Zr2SbSe6 [C2/m] by r2SCAN+rVV10 → quadrupole coupling size (Sb) 70.2 MHz, highest NQR line (Sb) 21.0 MHz
CoNi3 [R-3m] by r²SCAN → formation energy 0.0 eV per atom